- titanium nitride Ti3N2 (R-3m, No. 166), lattice parameters set to Hf3N2 values: r2SCAN (remark: without LO-TO splitting) top zone-centre optical mode 441 cm-1
- B19 WIr (Pmma, No. 51), (010)-plane biaxial strain: -1.5%: vdW-DF2 lowest ω_opt(Γ) (< 0 if imaginary) 86.71 cm-1
- Ca4 Se1 Te3 (Cmmm, No. 65): PBEsol bulk modulus 43 GPa
- Ge8 Pb3 Sn1 (Pmm2, No. 25), under 1.5 GPa: PBEsol cell volume per atom 27.2 Å^3/atom
- cesium titanium selenide Cs2TiSe3 (Cmcm, No. 63), (010)-plane biaxial strain: -2%: HSE06 calculated lowest direct bandgap 1.650 eV, strain energy per atom 3.836 meV atom⁻¹, average of the two in-plane principal stresses (tension taken as positive) -0.885 GPa
- barium palladium phosphide BaPdP (P63/mmc, No. 194): HSE06 cell volume per atom 24.3 Å^3/atom
- barium gold arsenide Ba2AuAs (R-3m, No. 166): r2SCAN cell volume per atom 37.9 Å^3/atom
- AgV2Ga4 intermetallic (I4/mmm, No. 139): PBEsol lowest ω_opt(Γ) (< 0 if imaginary) -37.76 cm-1
- F6 O2 P1 Pt1 (Cmmm, No. 65): rVV10 cell volume per atom 13.2 Å^3/atom
- Al3 In1 P1 Sb3 (R3m, No. 160), -3% [11-20] uniaxial strain, lateral dimensions fixed: DD-r2SCANH+SOC calculated lowest direct bandgap 0.969 eV
- barium iridium nickel oxide Ba2IrNiO6 (Fm-3m, No. 225): HSE06 cell volume per atom 13.0 Å^3/atom
- Ba2HgSOBr2 (Cm): r2SCAN cell volume per atom 31.2 Å^3/atom
- O5 Sb2 (Fdd2, No. 43), +2% biaxial strain in (001), no Poisson relaxation: PET-OMAD-S (machine-learned potential) strain energy per atom 5.633 meV atom⁻¹, average of the two in-plane principal stresses (tension taken as positive) 3.087 GPa
- Hg2 Mg2 Se3 Te1 (Cm, No. 8): PBEsol electron effective mass 0.07 m0
- HfZrAl (Pm): HSE06 calculated E_gap 0.00 eV
- titanium tantalum vanadium carbide Ti2TaVC4 (R-3m, No. 166): r2SCAN+SOC average DOS within approximately ±0.2 eV of the Fermi level 0.318 states/eV per atom
- Cs3K2AgSb2 (R-3m), -4.5% biaxial strain in the (0001) plane: HSE06 (remark: without LO-TO splitting) top zone-centre optical mode 169 cm-1
- MgScAu2 (P63/mmc): r2SCAN+SOC cell volume per atom 19.1 Å^3/atom
- sodium uranium oxide Na3UO4 (I4/mmm, No. 139): r2SCAN magnetization M 0.12 Bohr magnetons per atom
- Se4 Te1 Zn5 (R3m, No. 160): Stillinger-Weber (force field) shear modulus (VRH average) 31.44 GPa, VRH-averaged elastic modulus E 82.69 GPa, second-order elastic constant C11 137.8 GPa, second-order elastic constant C12 61.83 GPa, second-order elastic constant C13 44.98 GPa, second-order elastic constant C33 102.9 GPa
- YCu4Ag (F-43m): PBEsol cell volume per atom 14.5 Å^3/atom
- Ga1 In1 N4 Sn1 Zn1 (Pm, No. 6): PET-OMat-S (machine-learned potential) bulk modulus 130 GPa
- zirconium vanadium nitride Zr3VN4 (Pmm2, No. 25): r2SCAN+D3(BJ)-ATM cell volume per atom 11.1 Å^3/atom
- silver strontium lanthanum selenide AgSr2LaSe4 (P2/m, No. 10): HSE06 (remark: without LO-TO splitting) top zone-centre optical mode 175 cm-1